compound; case; functional; length of the new Cl-Ni bond in the product [Å]; length of the new S-O bond in the product [Å]
NiO(100) at zero adsorbate coverage; ligand transfer O* + SOCl2 → O-SOCl* + Cl*, which hands Cl to a top Ni atom (originally bonded to 5 O), simulation cell with a 1.38 nm² cross-section parallel to the surface; r²SCAN+rVV10; 2.23; 1.57